r2SCAN+rVV10 predicts that bis(ethylbenzene)molybdenum adsorbed on a full inhibitor layer of butanethiol (bound by BuSH → C4H9S* + ½ H2; 5.6 per nm²), less one molecule per cell, on bare TiN(100) slab (1.78 nm² cell) (remark: its electronic state is in doubt; the reference layer relaxed to a lower form) has a shortest distance from the molecule's H to an inhibitor's C of 2.60 Å, a vertical distance of the precursor's Mo above the undisturbed layer's highest heavy atom of 3.0 Å and a net QTAIM (Bader) charge of the adsorbed species of 0.19 e.
r2SCAN+rVV10 gives bis(ethylbenzene)molybdenum adsorbed on a full inhibitor layer of aniline (bound by aniline + OH* → C6H6N* + H2O; 4.5 per nm²), less one molecule per cell, on OH-terminated amorphous Al2O3 (7.2 OH nm⁻²) (1.11 nm² cell) (remark: one patch of a glass that a learned potential made; the slab has a lower form) a shortest distance from the molecule's H to an inhibitor's C of 2.64 Å, a vertical distance of the precursor's Mo above the undisturbed layer's highest heavy atom of 2.5 Å and a net QTAIM (Bader) charge of the adsorbed species of -0.01 e.